First-principles data

Cs1 Cu1 S3 U1 in Cmcm, orthorhombic was studied in PBEsol+SOC, where its density of states within about 0.4 eV of the Fermi level equals 0.848 states/eV per atom, its largest spin moment on one atom equals 1.620 μB and its largest orbital moment on one atom, in size equals 2.259 μB.
Within DFT-r2SCAN, Al2 Ni5 Zn1 in Cmmm, orthorhombic is found to have a density of states within about 0.4 eV of the Fermi level of 0.428 states/eV per atom.
Fe-site Os in Fe1 Ge1 Mn1 in Pmmn, orthorhombic (1 in 8) was studied in DFT-r2SCAN, where its density of states within about 0.4 eV of the Fermi level equals 0.500 states/eV per atom, its spin polarisation near the Fermi level equals -32.93 %, its net spin moment of the cell equals 43.83 μB and its largest spin moment on one atom equals 3.546 μB.
A neutral Se vacancy (site 1 of 5) in a sheet of Hf2TaSSe5 (27-atom cell) was studied in DFT-r2SCAN (remark: doubtful), where its density of states within about 0.4 eV of the Fermi level equals 0.339 states/eV per atom.
Within DFT-PBEsol, Zr3Rh2AuAl3 in P-62m is found to have a density of states within about 0.4 eV of the Fermi level of 0.429 states/eV per atom.
P-site Bi in Co2 P2 Y1 in P-3m1, trigonal (1 in 12) was studied in DFT-HSE06, where its density of states within about 0.4 eV of the Fermi level equals 0.423 states/eV per atom.
Within r²SCAN+SOC, Si-site As (4-fold site) in La2 Rh4 Si3 Ti1 in C222, orthorhombic (1 in 9) is found to have a density of states within about 0.4 eV of the Fermi level of 0.622 states/eV per atom.
Within DFT-HSE06, Au2 Mg1 Sc3 in P4/mmm, tetragonal is found to have a density of states within about 0.4 eV of the Fermi level of 0.571 states/eV per atom.
Within DFT-PBEsol, a neutral Au-on-Ga antisite (site 1 of 3) in Ni4AuGa3 in P4/mmm (32-atom cell) is found to have a density of states within about 0.4 eV of the Fermi level of 0.485 states/eV per atom.
Within DFT (LDA), a neutral Ge interstitial in LaGa2Ge2 in P-3m1 (30-atom cell) is found to have a density of states within about 0.4 eV of the Fermi level of 0.323 states/eV per atom.
Within DFT-PBEsol, YIr3AlB in P63/mmc is found to have a density of states within about 0.4 eV of the Fermi level of 0.472 states/eV per atom, a shear modulus (Hill average) of 106.2 GPa, a Young's modulus (Hill average) of 274.0 GPa, a highest zone-centre vibration of the computed cell of 569.5 cm⁻¹, a Poisson's ratio (Hill average) of 0.290 and a longitudinal speed of sound in a polycrystal of 5.272 km/s.
Within DFT-r2SCAN, a neutral vacancy on the Pt sublattice (next to 2 Co, 6 Ni and 4 Pt) in Co1 Ni5 Pt6 in P4/mmm, tetragonal (48-atom cell) is found to have a density of states within about 0.4 eV of the Fermi level of 0.916 states/eV per atom, a spin polarisation near the Fermi level of -58.29 %, a net spin moment of the cell of 35.35 μB and a largest spin moment on one atom of 2.270 μB.
Within DFT-PBEsol, C5 Hf1 Nb2 Ta2 in C2/m, monoclinic is found to have a density of states within about 0.4 eV of the Fermi level of 0.313 states/eV per atom.
Au-site Pt in Al1 Au2 Ti1 in Fm-3m, cubic (1 in 16) was studied in DFT-PBEsol, where its density of states within about 0.4 eV of the Fermi level equals 0.637 states/eV per atom.
Within MS1, Au substituting for In in Bi2Te3-type In2Te3 in R-3m (25% Au) is found to have a density of states within about 0.4 eV of the Fermi level of 0.389 states/eV per atom.
Within DFT-r2SCAN, C-site P (next to 3 Ge and 1 Si) in C1 Ge3 Si1 in Cm, monoclinic (1 in 6) is found to have a density of states within about 0.4 eV of the Fermi level of 0.109 states/eV per atom.
Al substituting for Fe in FeV2O4 in Fd-3m (1 in 4) was studied in DFT-r2SCAN, where its density of states within about 0.4 eV of the Fermi level equals 0.535 states/eV per atom, its spin polarisation near the Fermi level equals 99.99 %, its net spin moment of the cell equals 5 μB and its largest spin moment on one atom equals 3.585 μB.
Fe-site Mn (next to 8 Fe) in Fe5 Si3 in Im-3m, cubic (20% Mn) was studied in rev-vdW-DF2, where its density of states within about 0.4 eV of the Fermi level equals 0.446 states/eV per atom, its spin polarisation near the Fermi level equals 64.15 %, its net spin moment of the cell equals 2.995 μB and its largest spin moment on one atom equals 2.484 μB.
A neutral vacancy on the Bi sublattice (6-fold site) in ikunolite (Bi₄S₃) (28-atom cell) was studied in DFT (LDA), where its density of states within about 0.4 eV of the Fermi level equals 0.306 states/eV per atom.
Within v2-sregTM, Zn-site Ga (site 2 of 3) in Ge1 In3 Sr2 Zn4 in C222, orthorhombic (1 in 12) is found to have a density of states within about 0.4 eV of the Fermi level of 0.341 states/eV per atom.
Within r²SCAN+SOC, Ge-site Ga (site 1 of 2) in Ge2 Mg1 Rh2 Sr1 in P4mm, tetragonal (1 in 8) is found to have a density of states within about 0.4 eV of the Fermi level of 0.376 states/eV per atom.
Within r²SCAN+rVV10, Ba3 Ga2 Si4 in C2/m, monoclinic is found to have a density of states within about 0.4 eV of the Fermi level of 0.398 states/eV per atom.
Within r²SCAN-L, Zr substituting for La in CaLaPd5P2 in P4/mmm (1 in 4) is found to have a density of states within about 0.4 eV of the Fermi level of 0.298 states/eV per atom.
trigonal BaSi₂ was studied in AM05, where its density of states within about 0.4 eV of the Fermi level equals 0.322 states/eV per atom.